DFT results

## InAuO2 (No. 166)
MACE-MPA-0 (machine-learned potential) results
G_VRH: 37.25 GPa
E_VRH: 100.2 GPa
c11: 144.1 GPa
c12: 66.54 GPa
c13: 84.55 GPa
c33: 249.9 GPa

## PtCa2O4 (No. 65)
r2SCAN results
G_VRH: 54.22 GPa
E_VRH: 139.1 GPa
VRH Poisson's ratio: 0.282
polycrystalline longitudinal elastic wave velocity v_l: 5.684 km s⁻¹
transverse elastic wave velocity in the polycrystal: 3.130 km s⁻¹